{"formula": "B2 osmium monosilicide", "xc": "r²SCAN", "formation energy per atom [eV/atom]": -0.35, "measured": "OsSi (P213): formation enthalpy = -65.2 kJ/mol (298 K)"}
{"formula": "KNaNpCl6", "sg": "P-31c", "xc": "r2SCAN+rVV10", "local magnetic moment on Np [μ_B]": 2.86}
{"formula": "TaIrZn", "sg": "P-62m", "xc": "r²SCAN", "ωp [eV]": 3.49, "vF,rms [×10⁵ m/s]": 3.08, "ρλ [×10⁻¹⁶ Ω m²]": 14.4, "smallest principal plasma frequency [eV]": 2.96, "ħω_p (max) [eV]": 4.36, "ρ0λ along the best axis [×10⁻¹⁶ Ω m²]": 9.08}
{"formula": "MgIr₂Al", "sg": "P4/mmm", "xc": "r²SCAN", "modulus of elasticity in shear [GPa]": 122, "modulus of elasticity in tension [GPa]": 306, "Poisson ratio": 0.25, "mass density [g/cm3]": 13, "bulk modulus B [GPa]": 207, "universal anisotropy index A^U": 0.04}